Compound; Case; Method; Remark; Result
gaseous CH3CH(CH3)NCCH2; 10 Pa in 100 Pa of N2; unimolecular rate theory on PBE0-D3(BJ); "the same calculation in ωB97M-V missed its lab check on main-group rates; faster routes may be missing"; "log10 of an upper bound on the total one-step unimolecular decomposition rate in s⁻¹ (100 °C) -11.3; log10 of an upper bound on the total one-step unimolecular decomposition rate in s⁻¹ (200 °C) -4.8; log10 of an upper bound on the total one-step unimolecular decomposition rate in s⁻¹ (300 °C) -0.8; log10 of an upper bound on the total one-step unimolecular decomposition rate in s⁻¹ (400 °C) 1.7; temperature at which an upper bound on the total one-step unimolecular decomposition rate reaches 0.01 s⁻¹ 265 °C"
gaseous CoF2; 10 Pa in 100 Pa of N2; unimolecular rate theory on CCSD(T)//PBE0-D3(BJ); "the same calculation in ωB97M-V missed its lab check on main-group rates; the program warned about an electronic state; a large T1 diagnostic"; "log10 of an upper bound on the total one-step unimolecular decomposition rate in s⁻¹ (100 °C) -62.6; log10 of an upper bound on the total one-step unimolecular decomposition rate in s⁻¹ (200 °C) -47.0; log10 of an upper bound on the total one-step unimolecular decomposition rate in s⁻¹ (300 °C) -37.0; log10 of an upper bound on the total one-step unimolecular decomposition rate in s⁻¹ (400 °C) -29.9"
gaseous CH3C(CH3)NC(CH3)O; 10 Pa in 100 Pa of N2; unimolecular rate theory on CCSD(T)//PBE0-D3(BJ); "the same calculation in ωB97M-V missed its lab check on main-group rates; faster routes may be missing"; "log10 of an upper bound on the total one-step unimolecular decomposition rate in s⁻¹ (100 °C) -24.5; log10 of an upper bound on the total one-step unimolecular decomposition rate in s⁻¹ (200 °C) -15.2; log10 of an upper bound on the total one-step unimolecular decomposition rate in s⁻¹ (300 °C) -9.1; log10 of an upper bound on the total one-step unimolecular decomposition rate in s⁻¹ (400 °C) -4.8; temperature at which an upper bound on the total one-step unimolecular decomposition rate reaches 0.01 s⁻¹ 490 °C"
gaseous PtF3; 10 Pa in 100 Pa of N2; unimolecular rate theory on CCSD(T)//PBE0-D3(BJ); "the same calculation in ωB97M-V missed its lab check on main-group rates; spin-orbit coupling is treated only roughly"; "log10 of an upper bound on the total one-step unimolecular decomposition rate in s⁻¹ (100 °C) -16.1; log10 of an upper bound on the total one-step unimolecular decomposition rate in s⁻¹ (200 °C) -10.3; log10 of an upper bound on the total one-step unimolecular decomposition rate in s⁻¹ (300 °C) -6.6; log10 of an upper bound on the total one-step unimolecular decomposition rate in s⁻¹ (400 °C) -4.1; temperature at which an upper bound on the total one-step unimolecular decomposition rate reaches 0.01 s⁻¹ 515 °C"